Computed values

Task: estimate the ωB97M-V//PBE0-D3(BJ) result for gaseous Mn(dmamp)2 (dmamp: 1-dimethylamino-2-methyl-2-propoxo).
Answer: ground-state spin multiplicity 6

Task: estimate the DFT-HSE06 result for Pt on Si's site in diamond cubic Si (Fd-3m) (charge -1, spin 1/2, about C1 symmetry, nucleus: Si with 4 Si at 2.35 to 2.36 Å, 5.97 Å from the atom with the most spin, mean of 2 alike) (remark: not the lowest state that a search found; the ground state is unsure).
Answer: net spin on the atom (in its Voronoi cell) 0.032 electrons, net s spin on the atom (in its PAW sphere) 0.004 electrons, net p spin on the atom (in its PAW sphere) 0.011 electrons and net d spin on the atom (in its PAW sphere) 0.001 electrons

Q: What does r²SCAN with a full core hole give for an O atom (neighbours Ga at 1.86 Å (which has 4 O), Zn at 1.96 Å (4 O), In at 2.15 Å (6 O); 2.49 Å from the defect) at an O vacancy (charge +2; the missing O was bonded to 1 Ga and 3 Zn; nearest metals Zn at 2.1 Å, Ga at 2.3 Å, Zn at 2.5 Å, Zn at 2.6 Å and Zn at 3.1 Å) in amorphous In-Ga-Zn oxide (In:Ga:Zn = 1:3:6) (1 eV broadening, energy scale calibrated to ZnO's measured peak) (remark: such values missed their lab check; a learned potential made the glass; includes a lasting rearrangement of the glass)?
A: The onset of the O K-edge absorption (where the cross-section reaches 0.25 Mb) is 531.80 eV, the centroid of the O K-edge absorption (over 528 to 548 eV) is 538.53 eV, the peak energy of the O K-edge absorption (1st of 3 peaks) is 533.3 eV, the peak energy of the O K-edge absorption (2nd of 3 peaks) is 535.7 eV and the peak energy of the O K-edge absorption (3rd of 3 peaks) is 545.8 eV.

Task: estimate the DD-RSH-CAM result for a Be$_{Al}$ center in sapphire (Al$_{2}$O$_{3}$) (remark: a charge may not be stable; the carriers may be the host's own; the host's gap may be too wide; this method missed its lab check).
Answer: transition level above valence band (+1/0) 1.87 eV and transition level below conduction band (+1/0) 8.11 eV

Q: What does r²SCAN on a learned potential's geometries give for an additional Cl atom in a-MoN (mean over cells) (remark: a learned potential made the glass; too high, as those sites weren't relaxed in DFT)?
A: The median energy of its other sites above the most stable is 4.88 eV.

Task: estimate the DFT-HSE06 result for the (C$_{N}$ + V$_{O}$) complex in sinoite (N$_{2}$OSi$_{2}$) (charge +2, spin 1/2, about C1 symmetry, nucleus: O with 2 Si at 1.61 to 1.63 Å, 2.77 Å from the atom with the most spin).
Answer: isotropic ¹⁷O hyperfine coupling a -18.9 MHz, axial ¹⁷O hyperfine coupling b (A∥ = a + 2b) -3.28 MHz, quadrupole coupling eQVzz/h of ¹⁷O -5.12 MHz, field-gradient asymmetry η 0.10, net spin on the atom (in its Voronoi cell) 0.021 electrons and net s spin on the atom (in its PAW sphere) 0.002 electrons

Q: What does r²SCAN+rVV10 give for wurtzite GaN doped with 16.7% In on the cation sites ((0001) film at -3% biaxial strain, one quasi-random Ga40In8N48 cell) (remark: not checked against measurements)?
A: The longitudinal sound speed along c at open circuit is 8.05 km/s.

Q: What does RPBE + transition-state theory with r²SCAN vibrations give for the Ni adatom on Ni-terminated δ-Ni2Si(100) (ideal cut, lowest-energy termination) (remark: the same calculation in r2SCAN missed its lab check on pure metals' adatoms)?
A: The log10 of the defect's own diffusion coefficient in cm²/s at 300 °C (along [010]) is -10.9, the log10 of the surface mass-transport diffusivity δD in cm³/s at 100 °C (along [010], stoichiometric crystal) is -28.0, the log10 of the surface mass-transport diffusivity δD in cm³/s at 300 °C (along [010], stoichiometric crystal) is -21.7 and the log10 of the surface mass-transport diffusivity δD in cm³/s at 400 °C (along [010], stoichiometric crystal) is -19.9.

Task: estimate the LC-ωPBE-D3(BJ)/SMD//B3LYP-D4 result for the NH$_{3}$-assisted Hf-O hydrolysis step in aqueous etching of HfO$_{2}$ (modeled by the Hf(OH)$_{3}$-OHf(OH)$_{3}$ cluster) (3 further explicit waters, etchant at 1 mol/L, hydrolysis) (remark: this method missed its lab check; includes the metal's uptake of water; the metal may hold too few waters; forms with a further bridge, which can be much lower, were left out).
Answer: Gibbs energy of the reactant complex relative to the separated reactants (25 °C) -129.1 kJ/mol, Gibbs energy of the transition state relative to the separated reactants (Hf-O breaks, 25 °C) -70.2 kJ/mol and Gibbs energy of the product complex relative to the separated reactants (25 °C) -74.1 kJ/mol

Q: What does r²SCAN+rVV10 give for Zn-doped rocksalt Al$_{0.75}$Sc$_{0.25}$N with 18.8% cation substitution and charge-compensating vacancies on 6.25% of the nitrogen sites (stress-free, one quasi-random Al27Sc12Zn9N45 cell)?
A: The effective coordination number of Al is 5.4, the mean bond length of Al is 2.034 Å, the effective coordination number of Sc is 5.6, the mean bond length of Sc is 2.167 Å, the effective coordination number of Zn is 4.9 and the mean bond length of Zn is 2.129 Å.

Task: estimate the r²SCAN with HSE06 band edges result for a C$_{i}$ center in monoclinic O$_{2}$Zr (remark: a lower state may be missing; a charge may not be stable; the host's gap may be too narrow).
Answer: transition level above valence band (+2/+1) 3.45 eV, transition level below conduction band (+2/+1) 1.75 eV, transition level above valence band (+1/0) 3.54 eV and transition level below conduction band (+1/0) 1.67 eV

Q: What does DFT-HSE06 give for an O vacancy holding two H in amorphous Ga-Zn oxide (Ga:Zn = 1:2) (Fermi level at the conduction band minimum, against ½O2 and ½H2) (remark: a learned potential made the glass; not checked against measurements)?
A: The standard deviation over sites of the formation energy (charge +2) is 0.62 eV and the standard deviation over sites of the formation energy (charge 0) is 0.39 eV.

Task: estimate the r²SCAN+rVV10 result for bis(tert-butylimido)bis(dimethylamido)molybdenum adsorbed on a full inhibitor layer of trimethoxy(propyl)silane (bound by Si(nPr)(OMe)3 → SiC5H13O2* + CH2O* + ½ H2; 2.0 per nm²) on pristine Mo(110) (1.54 nm² cell) (remark: not checked against measurements).
Answer: molecular adsorption energy (negative if bound) -0.90 eV

Q: What does HSE06-D3(BJ)//r²SCAN+rVV10 give for the reaction Si* + F* + HI(g) → SiI* + HF(g) at a top Si atom (originally bonded to 3 O and 1 F) on amorphous SiO$_{2}$ with 4.1 F/nm² (1.45 nm² cell) (remark: not checked against measurements; one patch of a glass that a learned potential made)?
A: The reaction energy of the ligand's uptake is 0.63 eV.

Q: What does DFT-r2SCAN give for the Mg_Cu–S_Cu defect pair in Cu (Fm-3m, #225) (108-site supercell) (remark: not checked against measurements; only an order of magnitude, with no vibrational entropy)?
A: The log10 of the equilibrium pairing constant (the pairs' concentration over the product of the lone atoms', all per host atom, in dilute solution at 100 °C) is 3.6 and the log10 of the equilibrium pairing constant (the pairs' concentration over the product of the lone atoms', all per host atom, in dilute solution at 400 °C) is 2.5.

Q: What does CCSD(T) with measured sublimation enthalpies and rev-vdW-DF2's formation energy of the solid give for MoCl$_{4}$(g) + 8 SiH$_{3}$Cl(g) → MoSi$_{2}$(s) + 6 SiCl$_{2}$(g) + 12 H$_{2}$(g)?
A: The reaction enthalpy at 298 K is 3.21 eV.

Task: estimate the harmonic transition-state theory on optB88-vdW//rev-vdW-DF2 result for the surface reaction OH* → H* + O* on the Si-terminated MnP-type RhSi(011) surface (axes b < a < c) (remark: the same calculation in rev-vdW-DF2 missed its lab check on barriers).
Answer: log10 of the forward rate constant in s⁻¹ (200 °C) -2.2, log10 of the forward rate constant in s⁻¹ (300 °C) 0.4, log10 of the forward rate constant in s⁻¹ (400 °C) 2.2 and log10 of the backward rate constant in s⁻¹ (300 °C, per site at unit coverages) 8.8

Task: estimate the RPBE//rev-vdW-DF2 result for the reaction W(CH$_{3}$)F$_{5}$* + H* → WF$_{5}$* + CH$_{4}$* on the W(110) surface (remark: this method puts whole depositions too far uphill).
Answer: reaction energy (each species adsorbed separately) -1.21 eV

Q: What does PBE0-D3(BJ)//ωB97X-D3(BJ) give for the gas-phase ion-pair formation e⁻ + Rh(acac)(CO) → Rh(CO)⁺ + acac⁻ + e⁻ (acac: acetylacetonato) (remark: not checked against measurements)?
A: The thermochemical threshold energy at 0 K is 8.53 eV.

Q: What does DFT-r2SCAN give for silver substituted for cobalt at the Σ11 (113)[1-10] symmetrical tilt grain boundary in fluorite-structured CoSi$_{2}$ (substituting on the most open Co site, one solute atom per 0.94 nm²) (remark: not checked against measurements)?
A: The segregation energy from a substitutional site in bulk CoSi2 (negative if bound) is -0.72 eV.

Task: estimate the ωB97X-D3(BJ) result for gaseous SnH(NH2)⁻ (doublet, anion of: amidohydridotin).
Answer: zero-point energy 0.793 eV, lowest harmonic wavenumber 216 cm-1 and highest harmonic wavenumber 3605 cm-1

Q: What does r²SCAN+rVV10 give for a surface Hf atom (bonded to 6 O; 1.2 Å below the surface's top heavy atom; one of 4 alike) of hydroxylated monoclinic HfO2(001), with 7.6 bridging OH per nm²?
A: The shortest bond length Hf-O is 1.96 Å and the longest bond length Hf-O is 2.20 Å.

Q: What does r²SCAN ΔSCF give for an In atom (with a share of the trapped electrons; neighbours O at 2.15, 2.18 and 2.46 Å; nearest metal In at 2.81 Å; 2.0 Å from the defect) at an O vacancy (charge 0; the missing O was bonded to 2 In and 2 Zn; nearest metals In at 2.0 Å, In at 2.2 Å, Zn at 2.6 Å, Zn at 3.1 Å and In at 3.7 Å) in amorphous InGaZnO_x (In/Ga/Zn molar ratio 2/1/2) (remark: not checked against measurements; a learned potential made the glass; it may ionize in a larger cell)?
A: The core-level In 3d binding-energy shift (relative to its element's mean in the defect-free film) is -0.55 eV.

Q: What does DFT-r2SCAN give for tetragonal Si$_{2}$W (I4/mmm, #139)?
A: The lattice constant a is 3.212 Å and the lattice constant c is 7.804 Å.
In the lab, it shows a = 3.2, c = 7.81 Å (C11b).